r2SCAN+SOC run on Ba2AuSi [No. 160], Si_Au×, 28-atom cell, from the pure elements (remark: doubtful: it includes the strain energy of another functional's geometry) finished: formation enthalpy = 0.85 eV
LDA run on Mg2ZnHgTe4 [No. 6] (remark: doubtful: it includes the strain energy of another functional's geometry) finished: enthalpy of formation = -0.52 eV atom⁻¹
r2SCAN+SOC run on CaCu2GaGe(010) surface [No. 44], 12.2 Å film finished: mean density of states in a window of roughly ±0.2 eV centred on E_F = 0.459 states/eV per atom
HSE06 run on NbIr7 [No. 225], V_Nb×, 32-atom cell, Nb-rich (remark: doubtful: it includes the strain energy of another functional's geometry) finished: formation enthalpy = 3.62 eV
HSE06 run on BaMo3Te3(0001) surface [No. 176], 11.4 Å film finished: calculated bandgap energy = 0.00 eV
HSE06 run on Sc2In3Ga3N8 [No. 8], V_N× (site 6 of 8), 32-atom cell, from the pure elements (remark: doubtful: it includes the strain energy of another functional's geometry) finished: formation enthalpy = 2.48 eV
r²SCAN run on Cd2Hg4Zn6Te5Se7 [No. 5] finished: V/N = 28.2 Å³/atom
LDA run on calcium difluoride [No. 225], Nb_Ca, 1 in 8 finished: total magnetic moment per cell = 1.004 μ_B, largest single-site spin moment (m_max) = 0.677 μ_B
r²SCAN run on V3Ru4Zn [R-3m], (11-20) surface, 8.4 Å film finished: E_vac − E_F = 4.84 eV
r²SCAN run on CaZn(11-20) surface [No. 166], 8.7 Å film finished: ⟨d_NN⟩ = 2.769 angstrom, slab thickness d between the centres of the outermost atoms = 6.461 angstrom, shortest nearest-neighbor distance = 2.455 angstrom
r²SCAN run on HfNi7Mn8 [No. 227], far pair finished: mean density of states in a window of roughly ±0.4 eV centred on E_F = 0.472 states/eV per atom, spin polarisation near the Fermi level = -26.79 %, total magnetic moment per cell = 68.39 μ_B, largest single-site spin moment (m_max) = 3.826 μ_B
HSE06 run on Be2Zn3S3Se2 [No. 160], V_Zn× (next to 3 S and 1 Se), 70-atom cell (remark: doubtful) finished: total magnetic moment per cell = 2 μ_B